In-Ga-Zn oxide (amorphous, 1:1:2 metal atomic ratio), O atom (neighbours Zn at 1.95 Å (which has 4 O), In at 2.16 Å (5 O), In at 2.17 Å (5 O); 3.26 Å from the defect) at an O vacancy holding one H (charge 0; as H on metal; the missing O was bonded to 1 In, 1 Ga and 2 Zn; nearest metals In at 2.0 Å, In at 2.0 Å, Zn at 2.1 Å, Ga at 2.6 Å and Zn at 3.3 Å) by LAK on r2SCAN geometries (remark: not checked against measurements; a learned potential made the glass; it may ionize in a larger cell; this form is never the stable one in HSE06) => isotropic ¹⁷O hyperfine coupling -80.0 MHz, principal ¹⁷O hyperfine value (smallest in size) -72.0 MHz, principal ¹⁷O hyperfine value (middle in size) -72.0 MHz, principal ¹⁷O hyperfine value (largest in size) -96.0 MHz
amorphous InGaZnO4 (cooled at 270 K/ps), O atom (neighbours Ga at 1.85 Å (which has 4 O), Ga at 1.87 Å (4 O), In at 2.25 Å (3 O); 2.93 Å from the defect) at an O vacancy holding one H (charge 0; as H on metal; the missing O was bonded to 2 In and 1 Zn; nearest metals In at 1.8 Å, In at 2.0 Å, In at 2.6 Å, Ga at 3.2 Å and Ga at 3.3 Å) by r2SCAN (remark: not checked against measurements; a learned potential made the glass; this form is never the stable one in HSE06) => isotropic ¹⁷O hyperfine coupling -73.3 MHz, principal ¹⁷O hyperfine value (smallest in size) -62.4 MHz, principal ¹⁷O hyperfine value (middle in size) -62.5 MHz, principal ¹⁷O hyperfine value (largest in size) -95.2 MHz
In-Ga-Zn oxide (amorphous, 1:3:2 metal atomic ratio), O atom (neighbours Ga at 1.80 Å (which has 4 O), Zn at 1.94 Å (5 O), Zn at 1.95 Å (4 O); 2.33 Å from the defect) at interstitial H (charge 0; as H on metal; nearest metals Zn at 1.9 Å, Zn at 2.5 Å, Ga at 2.5 Å, Zn at 2.7 Å and Ga at 3.0 Å) by HSE06 on r2SCAN geometries (remark: a learned potential made the glass; the structure isn't a minimum in HSE06; this form is never the stable one in HSE06) => isotropic ¹⁷O hyperfine coupling -21.5 MHz, principal ¹⁷O hyperfine value (smallest in size) -3.2 MHz, principal ¹⁷O hyperfine value (middle in size) -3.7 MHz, principal ¹⁷O hyperfine value (largest in size) -57.5 MHz
amorphous In-Ga-Zn oxide (In:Ga:Zn = 1:2:1), O atom (neighbours Ga at 1.81 Å (which has 3 O), Ga at 1.84 Å (4 O); 2.44 Å from the defect) at interstitial H (charge 0; as H on metal; nearest metals Ga at 1.7 Å, Ga at 2.7 Å, In at 2.9 Å, Ga at 3.0 Å and Ga at 3.1 Å) by r2SCAN (remark: a learned potential made the glass; this form is never the stable one in HSE06) => isotropic ¹⁷O hyperfine coupling -16.0 MHz, principal ¹⁷O hyperfine value (smallest in size) 25.0 MHz, principal ¹⁷O hyperfine value (middle in size) 26.0 MHz, principal ¹⁷O hyperfine value (largest in size) -99.0 MHz
In-Ga-Zn oxide (amorphous, 1:3:6 metal atomic ratio), O atom (neighbours Ga at 1.90 Å (which has 3 O), Zn at 1.97 Å (4 O), Zn at 2.09 Å (5 O), Zn at 2.20 Å (4 O); 2.43 Å from the defect) at an O vacancy holding one H (charge 0; as H on metal; the missing O was bonded to 1 Ga and 2 Zn; nearest metals Ga at 1.7 Å, Zn at 1.8 Å, Zn at 2.2 Å, Zn at 2.6 Å and Ga at 3.2 Å) by r2SCAN (remark: not checked against measurements; a learned potential made the glass; this form is never the stable one in HSE06) => isotropic ¹⁷O hyperfine coupling -5.5 MHz, principal ¹⁷O hyperfine value (smallest in size) 1.5 MHz, principal ¹⁷O hyperfine value (middle in size) 2.0 MHz, principal ¹⁷O hyperfine value (largest in size) -19.9 MHz
amorphous form of In2O3, O atom (neighbours In at 2.12 Å (which has 5 O), In at 2.15 Å (5 O), In at 2.15 Å (4 O), In at 2.52 Å (6 O); 2.73 Å from the defect) at an O vacancy (charge +1; the missing O was bonded to 3 In; nearest metals In at 1.9 Å, In at 2.0 Å, In at 2.9 Å, In at 3.6 Å and In at 3.7 Å) by r2SCAN (remark: not checked against measurements; a learned potential made the glass; it may ionize in a larger cell; this form is never the stable one in HSE06) => isotropic ¹⁷O hyperfine coupling -59.8 MHz, principal ¹⁷O hyperfine value (smallest in size) -52.1 MHz, principal ¹⁷O hyperfine value (middle in size) -52.3 MHz, principal ¹⁷O hyperfine value (largest in size) -74.9 MHz
amorphous form of Ga2O3, O atom (neighbours Ga at 1.87 Å (which has 4 O), Ga at 1.87 Å (4 O), Ga at 1.88 Å (3 O); 2.98 Å from the defect) at an O vacancy (charge +1; the missing O was bonded to 3 Ga; nearest metals Ga at 1.9 Å, Ga at 2.2 Å, Ga at 2.3 Å, Ga at 3.3 Å and Ga at 3.4 Å) by r2SCAN (remark: not checked against measurements; a learned potential made the glass; this form is never the stable one in HSE06) => isotropic ¹⁷O hyperfine coupling -78.0 MHz, principal ¹⁷O hyperfine value (smallest in size) -66.0 MHz, principal ¹⁷O hyperfine value (middle in size) -66.0 MHz, principal ¹⁷O hyperfine value (largest in size) -101 MHz
amorphous In-Ga-Zn oxide (In:Ga:Zn = 4:2:3), O atom (neighbours In at 2.10 Å (which has 5 O), In at 2.11 Å (5 O), In at 2.17 Å (6 O); H at 2.09 Å; 2.09 Å from the defect) at interstitial H (charge 0; as H on metal; nearest metals Zn at 1.8 Å, Ga at 2.6 Å, Zn at 2.8 Å, In at 2.8 Å and In at 3.1 Å) by LAK on r2SCAN geometries (remark: a learned potential made the glass; the structure isn't a minimum in HSE06; this form is never the stable one in HSE06) => isotropic ¹⁷O hyperfine coupling -53.5 MHz, principal ¹⁷O hyperfine value (smallest in size) -36.3 MHz, principal ¹⁷O hyperfine value (middle in size) -36.5 MHz, principal ¹⁷O hyperfine value (largest in size) -87.7 MHz